{"compound": "FeGaPb", "space_group": "F-43m", "method": "vdW-DF-cx", "remark": "not the ground state", "Debye temperature (elastic) [K]": 196.0}
{"compound": "MgTl2SnS4", "space_group": "I-42m", "method": "r2SCAN+rVV10", "orientationally averaged effective hole mass (harmonic average) [m0]": 0.571}
{"compound": "Sc2TiGaC", "space_group": "P4/mmm", "method": "WC", "lowest optical phonon frequency at Γ (imaginary shown as negative) [cm^-1]": 114.9}
{"compound": "AgH2N", "space_group": "P-421m", "method": "r2SCAN+rVV10", "remark": "doubtful: the gap is so narrow that the bands may be inverted", "orientationally averaged effective hole mass (harmonic average) [m0]": 2.034}
{"compound": "SrNbNO2", "space_group": "P4mm", "method": "PET-OMAD-S (machine-learned potential)", "C44 [GPa]": 71.51, "Hill-averaged Poisson ratio": 0.262, "polycrystalline P-wave velocity [km/s]": 5.752, "polycrystalline transverse sound velocity [km/s]": 3.265, "Debye temperature (elastic) [K]": 453.1}
{"compound": "InGa2BAs4", "space_group": "Pm", "method": "MACE-MPA-0 (machine-learned potential)", "lowest optical phonon frequency at Γ (imaginary shown as negative) [cm^-1]": 52.44}
{"compound": "Na2ThAs2", "space_group": "P-3m1", "method": "HSE06 hybrid DFT", "enthalpy of formation [eV/atom]": -1.0}
{"compound": "W4Ti3", "space_group": "R3m", "method": "MACE-MPA-0 (machine-learned potential)", "G_H [GPa]": 69.52, "Hill-averaged Young's modulus [GPa]": 186.5, "C11 [GPa]": 283.9, "C12 [GPa]": 142.7, "C13 [GPa]": 153.3, "C33 [GPa]": 294.0}
{"compound": "Be2Hg4Se5Te", "space_group": "P3m1", "method": "r2SCAN meta-GGA", "theoretical density [g/cc]": 7.117, "mean distance to the closest neighbouring atom [angstrom]": 2.480, "a [angstrom]": 4.134, "length of lattice vector c [angstrom]": 21.16, "avg. NN distance at the Be site (4 neighbors) [angstrom]": 2.425}
{"compound": "VSTe", "space_group": "P3m1", "system": "on the lattice of SnSTe", "method": "rVV10+SOC", "density of electronic states g(E) within roughly 0.2 eV on either side of the Fermi level [states/eV per atom]": 0.955, "maximum site-projected spin moment [μ_B]": 1.603, "maximum absolute m_orb over all atomic sites [μ_B]": 0.034}
{"compound": "Ga2AlBAs4", "space_group": "P-42m", "method": "DFT-LDA", "lowest optical phonon frequency at Γ (imaginary shown as negative) [cm^-1]": 79.96}
{"compound": "BaCd2AuZn", "space_group": "I4mm", "method": "rev-vdW-DF2", "volume [Å^3/atom]": 25}
{"compound": "ScPd2Au", "space_group": "P4/mmm", "method": "PET-OMat-S (machine-learned potential)", "remark": "without LO-TO splitting", "highest Γ-point phonon frequency [cm^-1]": 192}
{"compound": "ScInCu2O4", "space_group": "P-6m2", "system": "2 + 2 superlattice", "method": "PET-MAD-S 1.6 (machine-learned potential)", "volume [Å^3/atom]": 13}
{"compound": "RbCdYBr5Cl", "space_group": "P1", "system": "+2% uniaxial strain along [001], other dimensions held", "method": "r2SCAN+D3(BJ)", "calculated E_g [eV]": 4.0}
{"compound": "Ga5P4Sb", "space_group": "Cm", "method": "HSE06 hybrid DFT", "theoretical density [g/cc]": 4.509, "mean distance to the closest neighbouring atom [angstrom]": 2.390, "a [angstrom]": 13.11, "b lattice parameter [angstrom]": 3.955, "length of lattice vector c [angstrom]": 9.694, "β (conventional cell) [degrees]": 119.5}